Pd2YGeSi (space group P4/nmm) by r2SCAN -> mean Y Bader volume 15.6 Å^3, mean Pd Bader volume 20.3 Å^3, mean Ge Bader volume 17.4 Å^3, mean Si Bader volume 15.0 Å^3
RhMo2Ti8 (space group C2/m) by r2SCAN -> mean Ti Bader volume 12.7 Å^3, mean Mo Bader volume 24.4 Å^3, mean Rh Bader volume 27.5 Å^3
Sr3Al2HfO8 (space group P-3m1) by r2SCAN -> mean Sr Bader volume 16.9 Å^3, mean Al Bader volume 3.5 Å^3, mean Hf Bader volume 9.5 Å^3, mean O Bader volume 15.8 Å^3
Li4RhH4 (space group I4/m) by r2SCAN -> mean Li Bader volume 3.5 Å^3, mean Rh Bader volume 27.1 Å^3, mean H Bader volume 9.6 Å^3
Ir3ScB3 (space group P6_3/m) by r2SCAN -> mean Sc Bader volume 8.9 Å^3, mean Ir Bader volume 18.8 Å^3, mean B Bader volume 6.6 Å^3
Al3Ni (space group Cmcm) by r2SCAN -> mean Ni Bader volume 27.7 Å^3, mean Al Bader volume 10.0 Å^3
Hf2NbFe5B2 (space group P4/mbm) by r2SCAN -> mean Hf Bader volume 12.2 Å^3, mean Nb Bader volume 13.5 Å^3, mean Fe Bader volume 12.5 Å^3, mean B Bader volume 8.8 Å^3
Nb2Ta9 (space group C2/m) by r2SCAN -> mean Ta Bader volume 18.3 Å^3, mean Nb Bader volume 16.8 Å^3
Zn8Ir4Y (space group I4/mmm) by r2SCAN -> mean Y Bader volume 15.0 Å^3, mean Ir Bader volume 20.5 Å^3, mean Zn Bader volume 13.1 Å^3
ordered Mg0.8Zn0.2In (space group P4/mmm) by r2SCAN -> mean Mg Bader volume 8.3 Å^3, mean Zn Bader volume 18.3 Å^3, mean In Bader volume 34.1 Å^3
Pt3La2GeSi4 (space group P-4m2) by r2SCAN -> mean La Bader volume 20.3 Å^3, mean Pt Bader volume 24.0 Å^3, mean Ge Bader volume 18.2 Å^3, mean Si Bader volume 13.5 Å^3
Pt12PdCo3 (space group P4/mmm) by r2SCAN -> mean Co Bader volume 9.7 Å^3, mean Pd Bader volume 13.6 Å^3, mean Pt Bader volume 16.0 Å^3
Ga3PtSr (space group Cmcm) by r2SCAN -> mean Sr Bader volume 18.3 Å^3, mean Pt Bader volume 26.8 Å^3, mean Ga Bader volume 18.5 Å^3
Au4Pd7Mn (space group P-1) by r2SCAN -> mean Mn Bader volume 11.0 Å^3, mean Pd Bader volume 15.6 Å^3, mean Au Bader volume 17.3 Å^3
SnZrO3 (space group R-3) by r2SCAN+rVV10 -> mean Zr Bader volume 10.1 Å^3, mean Sn Bader volume 27.4 Å^3, mean O Bader volume 15.7 Å^3
K2HfF6 (space group Fm-3m) by r2SCAN -> mean K Bader volume 20.4 Å^3, mean Hf Bader volume 9.5 Å^3, mean F Bader volume 17.1 Å^3
In4Rh4Ba3 (space group I-43m) by r2SCAN -> mean Ba Bader volume 28.1 Å^3, mean Rh Bader volume 22.9 Å^3, mean In Bader volume 27.1 Å^3
NiCa2Ge2 (space group C2/m) by r2SCAN -> mean Ca Bader volume 14.2 Å^3, mean Ni Bader volume 18.3 Å^3, mean Ge Bader volume 28.3 Å^3
BiInPo (space group Pnma) by r2SCAN+rVV10 -> mean In Bader volume 26.9 Å^3, mean Bi Bader volume 38.4 Å^3, mean Po Bader volume 42.9 Å^3
AlMg3Sr2 (space group R-3m) by r2SCAN -> mean Sr Bader volume 23.3 Å^3, mean Mg Bader volume 25.8 Å^3, mean Al Bader volume 50.3 Å^3
GaScNa2Br6 (space group R3) by r2SCAN+rVV10 -> mean Na Bader volume 9.6 Å^3, mean Sc Bader volume 10.5 Å^3, mean Ga Bader volume 23.8 Å^3, mean Br Bader volume 39.9 Å^3
BiSrK (space group Pnma) by r2SCAN+rVV10 -> mean K Bader volume 25.5 Å^3, mean Sr Bader volume 24.8 Å^3, mean Bi Bader volume 72.7 Å^3
ordered CaMg0.75Zn0.25 (space group P4/mmm) by r2SCAN -> mean Ca Bader volume 17.6 Å^3, mean Mg Bader volume 42.2 Å^3, mean Zn Bader volume 38.4 Å^3
Zr2VAg (space group P4/mmm) by r2SCAN -> mean Zr Bader volume 18.0 Å^3, mean V Bader volume 18.6 Å^3, mean Ag Bader volume 23.8 Å^3